Computed values

Compound  Symmetry  Case  Theory  Remark  Result
CH3CN* → CH2CN* + H* on the Ni/Si-terminated NiSi(010) surface (lattice parameters b < a < c)  -  -  r2SCAN+rVV10//rev-vdW-DF2  not checked against measurements  reaction energy relative to isolated adsorbed species, without coadsorbate interactions 0.03 eV
H-Ge(110) surface with each top Ge atom singly terminated  -  etch step (*Ge)(*GeH)2Ge(OCH3) + HCl(g) → (*Ge)(*GeH)GeCl(OCH3) + *GeH2 (HCl breaking the Ge-Ge chain bond), 1.36 nm² cell  HSE06-D3(BJ)//r2SCAN+rVV10  not checked against measurements  energy change on adsorption of the intact reactant (negative if bound) -0.37 eV; reaction energy from separated reactants to product 0.52 eV
P segregated at the Σ5 (210)[001] symmetric tilt grain boundary in fcc Ir  -  substituting for Ir 1.2 Å from the boundary plane, one solute atom per 0.83 nm²  r²SCAN  this method missed its lab check  impurity segregation energy with respect to the substitutional position in bulk Ir (negative = attractive) -2.19 eV
NH2/NH-terminated β-Si3N4(0001) (6.0 NH2 nm⁻², 6.0 NH nm⁻²)  -  band of the skeletal bend at CH bonded to two C (mixed with the C-C stretch of CH bonded to two C; the highest in wavenumber of 3 such; 2 modes per cell) at the reacting site after the step N-H* + SiPh(OMe)3 → N-SiPh(OMe)2* + MeOH, 1.5 nm² cell  rev-vdW-DF2  not checked against measurements; the product may have lower forms  integrated IR absorption intensity per cell, polarised along the surface normal 0.9 km/mol
amorphous In-Zn-O with In:Zn = 1:5  -  In atom (bonded to 5 O; 3.99 Å from the defect) at interstitial H (charge -1; as H on metal; nearest metals Zn at 1.7 Å, Zn at 1.7 Å, Zn at 2.6 Å, In at 2.6 Å and In at 3.3 Å)  HSE06 on r2SCAN geometries  such values missed their lab check, which had only other elements; a learned potential made the glass; usually not the lowest form at this charge  QCC C_Q for In-115 191 MHz
Al7BN8  Cm, no. 8  silicon in an interstitial position, an ordered alloy  r²SCAN  the guest may have taken a host atom's site  nearest-neighbour Si–N distance, charge state +4 1.73 angstrom
added Al atom in a-Hf2Si2O5N2  -  charge +1, mean over cells' lowest sites  r²SCAN  this method missed its lab check; a learned potential made the glass; charge or spin leaves the guest in some cells  nearest-neighbour distance from Al 1.73 angstrom
amorphous Ga-Zn-O with Ga:Zn = 1:2  -  O atom (bonded to 2 Ga and 2 Zn; 2.89 Å from the defect) at an O vacancy with one H 2.8 Å away (charge -1; as H on metal; the missing O was bonded to 3 Ga; the metals nearest to the vacant site are Ga at 1.5 Å, Ga at 1.6 Å, Ga at 2.5 Å, Zn at 3.3 Å and Zn at 3.7 Å)  LAK on r2SCAN geometries  such values missed their lab check; a learned potential made the glass; metals trap two of the electrons, and in HSE06 such forms are almost never as stable as charge +1  ¹⁷O C_Q -3.16 MHz
tetragonal GeO2  -  defect pair of an aluminum atom occupying a germanium lattice site and a silicon atom occupying a germanium lattice site, charge -1, C2v symmetry  r²SCAN  -  mean Si–O distance (defect Si to 4 O neighbours) 1.789 angstrom; mean Al–O distance (defect Al to 6 O neighbours) 1.899 angstrom; net spin magnetic moment 0 μ_B
bare Co(0001) slab  -  N atom (bonded to N, and to Co of the surface) of intact adsorbed N2, coverage 1.19 per nm²  RPBE ΔSCF on r2SCAN+rVV10 geometries  -  BE(N 1s) relative to the Fermi edge with single-line experimental calibration 400.05 eV
Sc-segregated Mo(110)/Ru(0001) coincidence interface  -  one solute atom per 1.05 nm², matched at 15:16 surface cells, rotated by 24.7°, Ru strained by 3% and 0.9%  RPBE  not checked against measurements; an idealized interface, with no sites tried inside the Ru  energy change on moving the solute from a substitutional site in bulk Mo to the most stable segregation site -0.36 eV
ligand redistribution ScBr3(g) + SiH2I2(g) → ScBr2I(g) + SiH2BrI(g)  -  -  ωB97M-V//ωB97X-D3(BJ)  -  Eckart tunnelling correction κ for the highest-energy TS at 100 °C 1; Eckart tunnelling correction κ for the highest-energy TS at 200 °C 1; Eckart tunnelling correction κ for the highest-energy TS at 300 °C 1; Eckart tunnelling correction κ for the highest-energy TS at 400 °C 1
Sn 4-mer on monolayer hexagonal BN  -  unreacted with the surface  RPA@PBEsol//r2SCAN+rVV10  not checked against measurements; its convergence wasn't tested  heaped or upright minus flat-lying energy difference 0.28 eV
gaseous Mn(MeCp)(CO)2  -  name: dicarbonyl(methylcyclopentadienyl)manganese  binary-encounter-Bethe (BEB) theory on G0W0 levels//ωB97X-D3(BJ)  not checked against measurements; a ground state's spin is unsure  electron-impact total ionization cross section (TICS) at 8 eV 0.156 Å²; electron-impact total ionization cross section (TICS) at 10 eV 0.890 Å²; electron-impact total ionization cross section (TICS) at 12 eV 1.92 Å²; electron-impact total ionization cross section (TICS) at 15 eV 3.89 Å²; electron-impact total ionization cross section (TICS) at 20 eV 8.81 Å²; electron-impact total ionization cross section (TICS) at 30 eV 16.4 Å²
single Cr atom adsorbed on clean InAs(110)  -  -  r2SCAN+rVV10  the adatom is metastable, as it's lower once it enters or rearranges the surface; it lies within the top layers, so is no ordinary adatom  nearest In neighbor distance at the minimum-energy binding site 2.70 angstrom; adatom z coordinate at its ground-state site, with the clean surface's topmost atom at z = 0 -0.54 angstrom; Bader charge in the ground-state adsorption site 0.75 e; absolute Hirshfeld spin moment of the adatom at its most stable site 4.04 μ_B
reaction ScCp2Cl* → ScCpCl* + (Cp)* on Al/Sc-terminated Al3Sc(111) precovered with 5.4 C2H5 per nm²  -  2.03 nm² cell  rev-vdW-DF2  the layer rearranges into a higher form than its reference, and a lower one may exist; DFT didn't follow the whole path  r(Sc···C) of the scissile bond in the transition structure 3.64 angstrom; abs(ν_imag) at the TS, rigid slab 57 cm-1; q_Bader(ads) at the TS -0.12 e; ZPE difference between transition state and initial state -0.10 eV
amorphous In-Ga oxide (In:Ga = 1:5)  -  O atom (bonded to 3 Ga; 2.98 Å from the defect) at an O vacancy holding one H (charge -1; as H on metal; the missing O was bonded to 1 In and 2 Ga; nearest metals Ga at 1.6 Å, Ga at 2.0 Å, In at 2.2 Å, Ga at 3.3 Å and Ga at 3.3 Å)  HSE06 on r2SCAN geometries  such values missed their lab check; a learned potential made the glass; metals trap two of the electrons, and in HSE06 such forms are almost never as stable as charge +1  ¹⁷O C_Q 5.12 MHz
cubic Y2O3  -  boron in an interstitial position  DD-RSH-CAM  a lower state may be missing; the carriers may be the host's own; a charge may not be stable; a further charge may be stable; this method missed its lab check  lowest stable charge state -3 e
amorphous Ga-Zn-O with Ga:Zn = 1:1  -  O atom (bonded to 1 Ga and 2 Zn; 3.72 Å from the defect) at interstitial H (charge +1; as a hydroxyl; nearest metals Zn at 2.3 Å, Ga at 2.3 Å, Zn at 2.4 Å, Ga at 2.6 Å and Ga at 2.6 Å)  LAK on r2SCAN geometries  such values missed their lab check; a learned potential made the glass  ¹⁷O C_Q 5.00 MHz
HCOOH* dissociation into HCO* and OH* on O-precovered Ru(0001) (5.9 O/nm²)  -  1.02 nm² cell  rev-vdW-DF2  this method missed its lab check on clean surfaces' barriers; the barrier may be too high, as the path starts above the reactants' lowest state; any barrier to entering the layer is left out  transition-state energy referenced to the vapour-phase reactant -0.16 eV
amorphous In-Zn-O with In:Zn = 2:1  -  H atom (neighbours Zn at 1.77 Å (which has 4 O), In at 2.02 Å (5 O), In at 2.14 Å (4 O); nearest O at 2.35 and 2.55 Å) at an O vacancy with one H 3.1 Å away (charge 0; as H on metal; the missing O was bonded to 3 In and 1 Zn; the metals nearest to the vacant site are In at 1.8 Å, In at 2.2 Å, In at 2.2 Å, In at 3.4 Å and In at 3.5 Å)  HSE06 on r2SCAN geometries  a learned potential made the glass; the structure isn't a minimum in HSE06; this form is never the stable one in HSE06  local s spin magnetization inside the PAW sphere 0.028 electrons
3C-SiC  F-43m  interstitial Pt, charge +2  HSE06  from a small supercell, whose images affect the defect strongly  smallest eigenvalue of the on-site force-constant matrix of Pt 16.0 eV/Å²; on-site force constant of Pt along the intermediate principal axis 32.8 eV/Å²; maximum principal value of the onsite force-constant tensor Φ_ii of the platinum atom 42.2 eV/Å²
aluminum arsenide AlAs  F-43m, no. 216  in biaxial tension in (100), equal strains in the plane, free along its normal  r²SCAN  on a k-mesh that may miss the band edges  computed band gap at 22% biaxial strain 0.00 eV; computed band gap at 24% biaxial strain 0.00 eV
second transition state for hydrolysis of the Si–O bond in the SiO2 cluster model Si(OSiH3)F2-OSiH3 in water  -  4 further explicit waters, in pure water, associative path; at this point: H transfer  B3LYP-D4/C-PCM  -  r(Si–O_leaving) 1.658 angstrom; imaginary frequency magnitude 473 cm-1
displacement of H2O from [Ga(NH2OH)2(H2O)4]³⁺ by NH2OH to form [Ga(NH2OH)3(H2O)3]³⁺ in aqueous solution  -  ligand, in any protonation state: hydroxylamine  r2SCAN-D4/SMD//B3LYP-D4 with 12 explicit outer waters  the same calculation in ωB97M-V/SMD missed its lab check; the method's mean absolute error on like measurements is 2.9 log units  log10 of the association constant at 25 °C 0.5
interstitial O near the interface of Al2O3 on Ga-terminated GaAs(001)  -  1.0 Å into the amorphous Al2O3 from interface 2, the lower cation-terminated (001) face of GaAs against Al2O3, bonded to 1 Al + 2 Ga at charge +2, bonded to 1 Al + 2 Ga at charge -2  HSE06  one site in one model; includes a wider rearrangement of the stack; the defect moves or rebonds away from this site; not converged with the cell's size; this method missed its lab check  energy of the 0/-2 transition level relative to the valence-band edge of GaAs 0.97 eV; depth of the (0/-2) level below the GaAs conduction band minimum 0.28 eV; E_t − E_v (0/-2), a-Al2O3 3.73 eV; conduction band minimum of amorphous Al2O3 minus the (0/-2) charge transition level 1.71 eV
Si  Fd-3m, no. 227  interstitial gallium atom at a pure-edge Lomer dislocation, Burgers vector 1/2⟨110⟩, line along ⟨110⟩, glide plane (001), core structure: 5/7 ring, one defect per 15.4 Å of line  r²SCAN  the crystal between the cell's cores is strongly sheared  nearest-neighbor distance of Ga in bulk, q = +1 2.48 angstrom; q_Löwdin(Ga), bulk, defect charge +1 -0.04 e
ordered Hf0.5Zr0.5O2  Pc, no. 7  defect pair of a magnesium atom occupying a hafnium lattice site and a strontium atom occupying a hafnium lattice site, an ordered alloy, in its lowest form at each charge  r²SCAN  not checked against measurements  lowest principal elastic dipole moment at charge 0 (positive sign: defect expands the lattice) 6.2 eV; middle principal value of the elastic dipole tensor P_ij at q = 0 (positive = expands the crystal) 16.1 eV; P_1 in the 0 charge state (elastic dipole principal values ordered P_1 ≥ P_2 ≥ P_3, positive for dilatation of the crystal) 26.2 eV
HfO2(-111) (monoclinic, clean surface)  -  one impact of a neutral 50 eV Ar atom, incident at 75° from the normal, on a line that passes 0.52 Å from O at the top and 1.84 Å from Hf 0.9 Å below the top, slab at 0 K, at the moment of the greatest force on the projectile  r2SCAN molecular dynamics  one trajectory, not a mean  F_projectile 31.4 eV/Å; distance between the projectile and the nearest O atom 1.46 angstrom; depth z of the projectile (z = 0 at the topmost host atom, z > 0 below) -0.90 angstrom; kinetic energy carried by the projectile 28.26 eV
polar orthorhombic (Pca21) ZrO2 with La on 3.12% of the cation sites, Sc on 3.12% of the cation sites and compensating vacancies on 1.56% of the O sites  -  stress-free, one quasi-random Zr30LaScO63 cell, lowest unconstrained path found for polarization reversal in 32 formula units  HSE06 on r2SCAN+rVV10 geometries  -  computed energy gap (at the transition state) 5.18 eV
Li-substituted CdTe (F-43m, 1.56% Li occupancy on the Cd site, 2.3×10²⁰ cm⁻³)  -  periodic array of neutral dopants, at the undoped r2SCAN+rVV10 lattice, no spin-orbit coupling  r²SCAN  the same calculation in HSE06 missed its lab check  computed hole-induced band gap change in the pristine host (jellium model, equal carrier density) 0.007 eV; shift of the absorption edge to higher energy in the dopant-free host with the same number of holes in jellium 0.168 eV; optical mass m_opt with the acceptors replaced by host atoms and jellium at the same hole count 0.601 m_0; unscreened intraband plasma energy ħω_p of the undoped host cell charged with an equal number of holes in jellium 0.720 eV
W at the coincidence interface of Rh(111) with Ti(0001)  -  one solute atom per 1.00 nm², matched at 16:13 surface cells, rotated by 13.9°, Ti strained by 1.6% and 1.6%  PBEsol  the same calculation in r2SCAN missed its lab check; an idealized interface, with no sites tried inside the Ti; the conductor would break within itself first  Rice-Wang change in work of separation per solute atom, solute on the Rh fracture surface (negative if embrittling) -0.48 eV